## hydroxylated (101) face of α-cristobalite SiO₂ with 4.9 OH nm⁻² present as single silanols, band of the O-H stretch of hydrogen-bonded OH bonded to Hf and Si (one mode per cell) at the reacting site before the step O-HfBr3* + H2O → O-HfBr2(OH)* + HBr (earlier: HfBr4 binds at O-H and loses Br as HBr), supercell cross-section 1.6 nm²
r²SCAN+rVV10 results
remark: such values missed their lab check in r2SCAN+rVV10
harmonic frequency: 3511 cm-1
harmonic wavenumber after deuteration (H → D): 2557 cm-1

## HfO₂(001) (monoclinic, hydroxylated, 7.6 bridging OH/nm²), gain peak (mostly the O-H stretch of weakly hydrogen-bonded OH bonded to two Hf; the higher in wavenumber of 2 such) in the infrared difference spectrum (after less before, reacting groups only, field normal to the surface, 20 cm-1 line width) of the step O-H* + (O)2HfCl2* → (O)3HfCl* + HCl (earlier: HfCl4 binds at O-H and loses Cl as HCl, then the grafted group loses Cl as HCl to another O-H; one surface proton had also moved), supercell cross-section 1.1 nm²
r²SCAN+rVV10 results
remark: such values missed their lab check in r2SCAN+rVV10; the product may have lower forms
harmonic frequency: 3722 cm-1

## H/Si(111) (H-capped everywhere but the reacting site), band of the umbrella of GeH3 bonded to Si (2 modes per cell) at the reacting site after the step Ge2H6(g) → GeH3* + GeH3* (at two neighbouring top atoms (bare Si and bare Si)), supercell cross-section 1.2 nm²
rev-vdW-DF2 results
remark: the product may have lower forms
intensity-weighted average harmonic wavenumber: 758 cm-1

## β-Si3N4(0001) with 6.0 NH2 and 6.0 NH per nm², band of the rock of CH3 bonded to N (the lower in wavenumber of 2 such; one mode per cell) at the reacting site after the step N-Hf(NH2)(NEtMe)2* + NH3 → N-Hf(NH2)2(NEtMe)* + HNEtMe (earlier: Hf(NEtMe)4 binds at N-H and loses NEtMe as HNEtMe, then NH3 replaces the grafted group's NEtMe with NH2, releasing HNEtMe), 1.5 nm² cell
GGA-PBEsol results
remark: such values missed their lab check in r2SCAN+rVV10; the product may have lower forms
harmonic frequency: 1063 cm-1

## zinc telluride, hydrogen–vacancy defect pair (Hᵢ–Vac_Zn), charge -1, C3v symmetry, local vibrational mode: the highest of 2, mainly a stretch of Te-H
r²SCAN results
harmonic vibrational frequency: 2013 cm-1
vibrational wavenumber in the harmonic approximation using a cell with 64 sites and a single k point: 2011 cm-1
harmonic wavenumber with deuterium substituted for the hydrogen atom of the defect: 1429 cm-1

## gallium(III) nitride, beryllium–manganese defect pair (Beᵢ–Mn_Ga), charge +1, Cs symmetry, local vibrational mode: the 6th highest of 7, in a phonon gap
r²SCAN results
remark: its lab check passed, but had no case like this
harmonic vibrational frequency: 461 cm-1

## hydroxylated α-Al₂O₃(0001) with a bridging OH density of 15.3 nm⁻², band of the antisymmetric Mo-F stretch of F bonded to Mo (one mode per cell) at the reacting site after the step O-H* + O-MoF5* → (O)2MoF4* + HF (earlier: MoF6 binds at O-H and loses F as HF), supercell cross-section 1.4 nm²
rev-vdW-DF2 results
remark: such values missed their lab check in r2SCAN+rVV10; the product may have lower forms; less sure, as it couples to atoms that were held
harmonic frequency: 438 cm-1

## Ru(0001), with a quarter layer of O in hcp hollows (2×2), band of the torsion of CH3 bonded to N (3 modes per cell) at the reacting site after the step Hf(NMe2)4 → Hf(NMe2)3* + NMe2*, 1.0 nm² cell
rev-vdW-DF2 results
remark: such values missed their lab check in r2SCAN+rVV10; the product may have lower forms
intensity-weighted average harmonic wavenumber: 325 cm-1

## indium(III) phosphide, hydrogen–vacancy defect pair (Hᵢ–Vac_P), charge +2, C3v symmetry, local vibrational mode: the 2nd highest of 2, a bend or wag of H across its bond to In, 2-fold degenerate
PBEsol at r²SCAN's lattice results
vibrational wavenumber in the harmonic approximation using a cell with 64 sites and a single k point: 418 cm-1

## H/Si₀.₅Ge₀.₅(100)-(2×1) with two H per dimer (one on each atom), band of the rock of CH3 bonded to Si (the 3rd highest in wavenumber of 3 such; one mode per cell) at the reacting site after the step Si-H* + SiMe3(NMe2) → Si-SiMe3* + HNMe2, supercell cross-section 1.2 nm²
GGA-PBEsol results
remark: one random arrangement of the alloy; the product may have lower forms
harmonic frequency: 646 cm-1

## amorphous InGaZnO₄ with 6.9 OH/nm², band of the antisymmetric deformation of SiH3 bonded to O (one mode per cell) at the reacting site before the step O-H* + O-SiH3* → (O)2SiH2* + H2 (earlier: SiH3(NiPr2) binds at O-H and loses NiPr2 as HNiPr2), supercell cross-section 1.2 nm²
rev-vdW-DF2 results
remark: such values missed their lab check in r2SCAN+rVV10; one small patch, and a learned potential made the glass
harmonic frequency: 910 cm-1

## Mo(110) with no preadsorbed species, band of the antisymmetric deformation of CH3 bonded to three Mo (mixed with the umbrella of CH3 bonded to three Mo; the lower in wavenumber of 2 such; one mode per cell) at the reacting site after the step Pt(MeCp)Me3 → Pt(MeCp)Me2* + Me*, supercell cross-section 1.1 nm²
GGA-PBEsol results
remark: such values missed their lab check in r2SCAN+rVV10; other bonds also changed, which the equation doesn't show; the product may have lower forms
harmonic frequency: 1132 cm-1

## zircon-type hafnium orthosilicate, phosphorus–fluorine defect pair (P_Si–F_O), charge -4, C1 symmetry, local vibrational mode: the highest of 3, mainly a stretch of O-P, in a phonon gap
RPBE at r²SCAN's lattice results
remark: its lab check passed, but had no case like this
harmonic vibrational frequency: 764 cm-1

## Rh(111) with no preadsorbed species, band of the bend of CH bonded to two C and Ru (mixed with the C-C stretch of CH bonded to two C and Ru; the highest in wavenumber of 6 such; 2 modes per cell) at the reacting site after the step RuCp2 → Ru(C5H5)* + C5H5*, supercell cross-section 1.0 nm²
rev-vdW-DF2 results
remark: such values missed their lab check in r2SCAN+rVV10; the product may have lower forms
intensity-weighted average harmonic wavenumber: 1400 cm-1